Task: estimate the DD-r2SCAN result for boron in an interstitial position in monoclinic hafnium oxide in P21/c (μ_tot(q = -1) = 0 μB, μ_tot(q = -2) = 1 μB) (remark: a lower electronic state was found; one charge is never the lowest (negative U); from an extrapolated curve; such values missed their lab check).
Answer: Franck–Condon shift d_FC in charge state -2, from the geometry of charge state -1 1.48 eV and Huang–Rhys factor in charge state -2, starting from the geometry of charge state -1 39

Q: What does LDA give for a periodic stack of TiO2 and ZrO2 (100) layers sharing one rutile lattice (alternating 3 and 3 cation layers, zero stress, space group P2, axes of the ideal rutile cell) (remark: not checked against measurements; the cell is polar, so this may be a frozen ferroelectric's response; undoped rutile TiO2 comes out much too soft)?
A: The ionic contribution to the polarization based on formal charges is 20.2 μC cm⁻².

Task: estimate the scalar-relativistic MP2 result for an isolated pair of neutral Cl and K atoms (lowest electronic state found, head-on collision, by centre-of-mass energy) (remark: not checked against measurements).
Answer: minimum approach distance at an energy of 1000 eV 0.4532 Å and minimum approach distance at an energy of 3000 eV 0.2927 Å

Task: estimate the r2SCAN+rVV10 result for 2L-HfS2 (antiparallel, AbC AcB → AbC BaC sliding) (+2% equibiaxial strain, bottom-up stacking notation, uppercase anions) (remark: not checked against measurements).
Answer: theoretical shear strength for interlayer slip 247 MPa, 2D elastic tensor component C11 of one layer 80.5 N/m and 2D elastic tensor component C12 of one layer 11.4 N/m

Q: What does RPBE give for substitutional Al on the Ni site at the Σ7(321)[-111] symmetric tilt grain boundary in CsCl-type NiAl (solute coverage 1.09 atoms/nm²) (remark: not checked against measurements)?
A: The lowest segregation energy relative to the same kind of site in bulk NiAl (negative if bound) is -0.85 eV.

Q: What does harmonic transition-state theory on RPBE//rev-vdW-DF2 give for H–N bond scission of NH* to H* + N* over the Si termination of Mo3Si(110)?
A: The log10(k_1/s⁻¹), forward step, T = 200 °C is -0.3, the log10(k_1/s⁻¹), forward step, T = 300 °C is 2.1, the log10(k_1/s⁻¹), forward step, T = 400 °C is 3.8 and the base-10 logarithm of the per-site reverse rate constant in s⁻¹ at 300 °C and unit coverages is 8.2.

Task: estimate the r2SCAN ΔSCF on r2SCAN+rVV10 geometries result for a C atom (in C8H20N2Si; bonded to 3 H and C; C-C 1.53 Å; one of 3 alike) of reacted SiH2(NHtBu)2 (split into C8H21N2Si (on Ru) and H (on Ru)) on bare Ru(0001) (coverage 0.63 per nm²) (remark: not checked against measurements; other products may be lower).
Answer: initial-state part of the C 1s shift (relative to C bonded to 3 H and C in gaseous SiH2(NHtBu)2, after adding the adsorbate-free surface's work function) 1.16 eV

Q: What does PBEsol ΔSCF on r2SCAN+rVV10 geometries give for a Hf atom (bonded to 4 Cl, and to 2 N of the surface) of intact adsorbed HfCl4 on bare AlN(10-10) surface (1.08 nm⁻² coverage) (remark: not checked against measurements; less sure, as electrons probably drifted into a level that the hole pulls down; less sure for a transition metal in a compound)?
A: The Hf 4f7/2 XPS peak shift in binding energy, referenced to Hf with 4 bonded Cl neighbours in HfCl4 vapour is -1.94 eV.

Task: estimate the CCSD(T)//PBE0-D3(BJ) result for the gas-phase reaction AlH2(CH3) → AlH2 + CH3 (remark: not checked against measurements).
Answer: ΔH_rxn at 298 K 341.9 kJ mol⁻¹

Task: estimate the RPBE on r2SCAN geometries result for amorphous Pd80Si20 with one added Al atom (seeded in the largest open-volume sites and relaxed, site-averaged) (remark: not checked against measurements; a learned potential made the glass; other atoms move most in some hops).
Answer: solution energy at the easiest hop's saddle against bulk Al -0.82 eV

Task: estimate the r²SCAN result for an O atom (bonded to 1 In, 1 Ga and 1 Zn at 1.83 to 2.19 Å) in amorphous In-Ga-Zn oxide (In:Ga:Zn = 1:3:2) (defect-free, quenched sample 5) (remark: such values missed their lab check; a learned potential made the glass).
Answer: NQCC C_Q for ¹⁷O 5.87 MHz and asymmetry parameter η of the electric field gradient tensor 0.37

Task: estimate the harmonic transition-state theory on optB88-vdW//rev-vdW-DF2 result for the elementary step CH2CH(O)CHC* + O* → CHCH(O)CHC* + OH* on Ir(111) (remark: the same calculation in rev-vdW-DF2 missed its lab check on barriers; a much lower path may exist).
Answer: log10 of the forward rate constant in s⁻¹ at 200 °C, per site at unit coverages -1.7, log10 of the forward rate constant in s⁻¹ at 300 °C, per site at unit coverages 0.9, log10 of the forward rate constant in s⁻¹ at 400 °C, per site at unit coverages 2.7 and base-10 logarithm of the per-site reverse rate constant in s⁻¹ at 300 °C and unit coverages 6.5

Task: estimate the RPBE//rev-vdW-DF2 result for the reaction Al(CH3)2Br* → Al(CH3)Br* + CH3* on Mo(111).
Answer: intrinsic activation energy of the surface step, from the adsorbed reactant 0.58 eV and transition-state energy referenced to the vapour-phase reactant -1.59 eV

Task: estimate the HISS result for oxygen vacancy near the a-SiO2/a-InGaZnO4 interface (model 2) (3.4 Å into the amorphous InGaZnO4 from interface 2, total charge +2, reaction: H in the O vacancy + H on a nearby anion → the vacancy + H2) (remark: one path at one site in one model; the end is hardly a minimum; more than one step, with one saddle converged; the products have a lower arrangement; not checked against measurements).
Answer: reverse reaction barrier 0.01 eV

Q: What does LDA give for P21/c Hf0.5Zr0.5O2 co-doped with 12.5% La on the cation sublattice and 6.25% F on the anion sublattice (stress-free, Hf14Zr14La4O60F4 SQS supercell, one configuration) (remark: not checked against measurements)?
A: The shortest pseudocubic lattice parameter is 5.178 Å, the intermediate pseudocubic lattice constant is 5.189 Å and the pseudocubic long-axis length is 5.324 Å.

Task: estimate the optB88-vdW//rev-vdW-DF2 result for dissociation of adsorbed SiI2 into SiI* and I* on Si-terminated t-MoSi2(112) (tetragonal) (remark: the same calculation in rev-vdW-DF2 missed its lab check).
Answer: transition-state energy referenced to the vapour-phase reactant -2.31 eV